Calculated properties

We ran SevenNet-0 (machine-learned potential) on K₃Bi₂ [C2/c] and found that its V/N is 42.0 A^3/atom.
We ran DFT (PBE) on delta′-NbN [P6₃/mmc] (+2% uniaxial strain along [0001], other dimensions held) and found that its calculated band gap is 0.00 eV. In the lab, unstrained NbN (δ, cubic, Fm-3m) shows a band gap of 0 eV (a metal, no gap).
When CsCdClI₂ [Pmmm] (-1% biaxial strain in the (010) plane) is calculated with DFT (PBE), the cell parameter a is 4.442 Å, the cell length b is 5.304 Å, the unit-cell parameter c is 8.176 Å, the calculated density is 4.608 g/cm³, the mean distance to the closest neighbouring atom is 3.077 Å and the distance from cesium to the closest atom in its first coordination shell is 4.003 Å.
When Co₃Ni₅Si₈ [Pm] is calculated with RPBE (remark: doubtful: it includes the strain energy of another functional's geometry), the formation energy from the elements is -0.47 eV atom⁻¹.